Calculated properties

Formula  Space group  Functional  G-modulus [GPa]  Young's modulus (Y) [GPa]
AgAs2S6TlZn2  I222, No. 23  DFT-r2SCAN  17  45